Simulation summary

- wurtzite AlN in P63mc, Ni on Al's site, charge +1, spin 1, about C3v symmetry, nucleus: Al with 4 N at 1.89 Å, 5.03 Å from the atom with the most spin: PBEsol on HSE06 geometries (remark: may be spin-contaminated; the isotropic part lacks core polarization) isotropic ²⁷Al hyperfine coupling a -0.16 MHz, axial ²⁷Al hyperfine coupling b (A∥ = a + 2b) 0.11 MHz